Simulation summary

C₄SiTi₃ (#187) by r²SCAN+rVV10 → theoretical band-gap energy 0.0 eV
Sr3Al3Si2SbO14 (P321) by TASK → theoretical band-gap energy 6.1 eV
Zr2AuGa3 (R-3m), +2.4% biaxial strain in the (11-20) plane by HSE06 → theoretical band-gap energy 0.0 eV
OSe (#40) by sX-LDA → theoretical band-gap energy 0.9 eV
CuS₂Y (#115) by vdW-DF2 → theoretical band-gap energy 1.5 eV
Cl₂Zn, two-dimensional crystal, both in-plane lattice constants changed by -0.75% by HSEsol → theoretical band-gap energy 6.2 eV
BrCr₂ITe₂ (#25), antiferromagnetic order between adjacent (110) planes by HSE06 → theoretical band-gap energy 0.7 eV
Ag₂CuF₄ (#64), under biaxial strain of -0.5% in the (001) plane by RS-DDH (remark: doubtful: the step to a band edge, which was taken from another method's bands, may not hold here) → theoretical band-gap energy 3.3 eV
As₄CdGa₄Se (#8), keeping the CdGa₄P₄Se lattice by HSE06 → theoretical band-gap energy 1.8 eV
Na6Si2O7 (P2/c), on the lattice of Ag6Si2O7 by PBEsol → theoretical band-gap energy 3.2 eV
MgNi₂ (#62) by HSE06 → theoretical band-gap energy 0.0 eV
Ge₂Se₆Te (#12), under biaxial strain of -0.8% in the (010) plane by HSE06 → theoretical band-gap energy 0.0 eV
C₅H₁₁NO₂ (#14) by optB88-vdW → theoretical band-gap energy 5.7 eV
FeSe₄V₄ (#87) by r2SCAN (remark: doubtful) → theoretical band-gap energy 0.0 eV
CuO₃V (#204), under biaxial strain of -3% in the (001) plane by PBEsol+DMFT → theoretical band-gap energy 0.0 eV
AlNbO₆Sr₂ (#225) by r²SCAN+rVV10 → theoretical band-gap energy 3.5 eV
Cd₂MgTe₃ (#21), C222-ordered, unlike-pair fraction 13% by HSE06 → theoretical band-gap energy 1.5 eV
AlIrLu (#189), under biaxial strain of -1.2% in the (0001) plane by HSE12s+SOC → theoretical band-gap energy 0.0 eV
Bi₂GaPb (#225), keeping the GaSnBi₂ lattice by AM05 → theoretical band-gap energy 0.0 eV
HoIO₄Sb₂ (#123) by DD-PBE0 → theoretical band-gap energy 1.4 eV
CFe₂ScTi (#123), keeping the ScMnFe₂C lattice by HSE06 → theoretical band-gap energy 0.0 eV
Mg₂N₄SiSn (#121), uniaxial strain ε = -0.5% along [001] by DSH → theoretical band-gap energy 3.3 eV
GaIn₅P₃Sb₃ (#156) by HSEsol → theoretical band-gap energy 0.0 eV
Ru₆Ta₅W (#71) by HSEsol → theoretical band-gap energy 0.0 eV